[DFT-PBEsol] PtNi3 (C2/m), (100) surface, 8.5 Å film: work function = 5.30 eV
[DFT-PBE] Y₃Si₂I (P3̄m1), (112̄0) surface, 6.2 Å thick: work function = 3.09 eV
[DFT-PBEsol] B2 TiOs (Pm-3m), (110) surface, 6.5 Å film: work function = 4.81 eV
[DFT-PBEsol] ordered Ta₀.₅Nb₀.₅, film, in (010) orientation,, parent-cubic {110} orientation, thickness of about 14 Å, with replacement of the outermost niobium by hafnium: work function = 4.63 eV
[DFT-r2SCAN] La₃PTe₂ (I4/mmm), (110) surface, 9.5 Å thick: work function = 2.82 eV
[DFT-PBEsol] ordered PdGe₀.₅Si₀.₅ (P4/mmm), (110) surface, 8.6 Å thick: work function = 4.60 eV
[DFT (LDA)] AuCu3-type Sn₃Y, (111) surface, 8.0 Å thick: work function = 4.40 eV
[rSCAN] CuAl2S4, Sn substituting for Al (4-fold site) in a sheet, 1 in 8 (remark: doubtful): work function = 6.94 eV